DFT results

DFT-r2SCAN predicts that an In atom (neighbours O at 2.12, 2.13, 2.15 and 2.18 Å; H at 1.79 Å; nearest metal Zn at 3.09 Å; 1.79 Å from the defect) at an O vacancy holding one H (charge +1; as H on metal; the missing O was bonded to 2 In and 1 Zn; nearest metals Zn at 1.8 Å, In at 2.1 Å, In at 2.6 Å, In at 3.7 Å and Zn at 3.8 Å) in amorphous In-Zn mixed oxide with a molar In-to-Zn ratio of 2:1 (remark: not checked against measurements; a learned potential made the glass; includes a lasting rearrangement of the glass; without the cell's charged background, about 0.2 eV higher per unit of positive charge; with the core hole its sign may differ) has an initial-state indium 1s core-electron binding energy minus its mean value in the film without defects of 0.38 eV and a ΔE_B(In 1s, initial state) with respect to the same site in the defect-free cell of 0.33 eV.
DFT-r2SCAN predicts that an In atom (with a share of the trapped electrons; neighbours O at 2.07, 2.19, 2.25, 2.29 and 2.43 Å; nearest metal In at 2.86 Å; 2.15 Å from the defect) at an O vacancy holding one H (charge -1; as H on metal; the missing O was bonded to 3 In and 1 Ga; nearest metals In at 1.9 Å, Ga at 2.1 Å, In at 2.1 Å, In at 2.6 Å and In at 3.3 Å) in amorphous In-Ga mixed oxide with a molar In-to-Ga ratio of 2:1 (remark: not checked against measurements; a learned potential made the glass; the structure isn't a minimum in HSE06; it may ionize in a larger cell; metals trap two of the electrons, and in HSE06 such forms are almost never as stable as charge +1; without the cell's charged background, about 0.2 eV higher per unit of positive charge; with the core hole its sign may differ) has an initial-state indium 1s core-electron binding energy minus its mean value in the film without defects of 0.14 eV and a ΔE_B(In 1s, initial state) with respect to the same site in the defect-free cell of 0.40 eV.
DFT-r2SCAN gives an In atom (with a share of the trapped electrons; neighbours O at 2.13, 2.16, 2.22 and 2.23 Å; nearest metal Ga at 2.68 Å; 1.6 Å from the defect) at an O vacancy (charge 0; the missing O was bonded to 2 In and 1 Ga; nearest metals In at 1.6 Å, Ga at 1.6 Å, In at 2.3 Å, In at 3.2 Å and Ga at 3.5 Å) in amorphous In-Ga mixed oxide with a molar In-to-Ga ratio of 3:1 (remark: not checked against measurements; a learned potential made the glass; with the core hole its sign may differ) an initial-state indium 1s core-electron binding energy minus its mean value in the film without defects of 0.60 eV and a ΔE_B(In 1s, initial state) with respect to the same site in the defect-free cell of 0.44 eV.
DFT-r2SCAN gives an In atom (bonded to 5 O; to 6 O without the defect; 3.33 Å from the defect) at interstitial H (charge +1; as a hydroxyl; nearest metals In at 2.6 Å, Ga at 2.6 Å, In at 2.7 Å, In at 3.1 Å and In at 3.2 Å) in amorphous indium gallium zinc oxide with an atomic ratio of In:Ga:Zn = 2:1:3 (remark: not checked against measurements; a learned potential made the glass; includes a lasting rearrangement of the glass; without the cell's charged background, about 0.2 eV higher per unit of positive charge; with the core hole its sign may differ) an initial-state indium 1s core-electron binding energy minus its mean value in the film without defects of -0.01 eV and a ΔE_B(In 1s, initial state) with respect to the same site in the defect-free cell of -0.15 eV.
DFT-r2SCAN gives an In atom (with a share of the trapped electrons; neighbours O at 2.20, 2.26, 2.35, 2.48 and 2.64 Å; nearest metal In at 3.08 Å; 2.53 Å from the defect) at interstitial H (charge -1; as a hydroxyl; nearest metals Ga at 2.3 Å, Ga at 2.5 Å, In at 2.5 Å, Ga at 2.9 Å and In at 3.0 Å) in amorphous In-Ga mixed oxide with a molar In-to-Ga ratio of 1:2 (remark: not checked against measurements; a learned potential made the glass; metals trap two of the electrons, and in HSE06 such forms are almost never as stable as charge +1; includes a lasting rearrangement of the glass; without the cell's charged background, about 0.2 eV higher per unit of positive charge; with the core hole its sign may differ) an initial-state indium 1s core-electron binding energy minus its mean value in the film without defects of 0.34 eV and a ΔE_B(In 1s, initial state) with respect to the same site in the defect-free cell of 0.33 eV.
DFT-r2SCAN predicts that an In atom (with a share of the trapped electrons; neighbours O at 2.18, 2.25, 2.26, 2.36 and 2.43 Å; nearest metal Zn at 2.84 Å; 1.83 Å from the defect) at an O vacancy (charge 0; the missing O was bonded to 1 In and 2 Zn; nearest metals Zn at 1.7 Å, Zn at 1.8 Å, In at 1.8 Å, In at 3.2 Å and Ga at 3.5 Å) in amorphous indium gallium zinc oxide with an atomic ratio of In:Ga:Zn = 3:1:2 (remark: not checked against measurements; a learned potential made the glass; with the core hole its sign may differ) has an initial-state indium 1s core-electron binding energy minus its mean value in the film without defects of 0.54 eV and a ΔE_B(In 1s, initial state) with respect to the same site in the defect-free cell of 0.63 eV.
DFT-r2SCAN gives an In atom (bonded to 6 O; 3.63 Å from the defect) at an O vacancy (charge +2; the missing O was bonded to 1 In and 2 Zn; nearest metals In at 2.2 Å, Zn at 2.7 Å, Zn at 2.8 Å, Zn at 2.8 Å and Zn at 3.0 Å) in amorphous indium gallium zinc oxide with an atomic ratio of In:Ga:Zn = 5:1:6 (remark: not checked against measurements; a learned potential made the glass; includes a lasting rearrangement of the glass; without the cell's charged background, about 0.2 eV higher per unit of positive charge; with the core hole its sign may differ) an initial-state indium 1s core-electron binding energy minus its mean value in the film without defects of -0.07 eV and a ΔE_B(In 1s, initial state) with respect to the same site in the defect-free cell of 0.04 eV.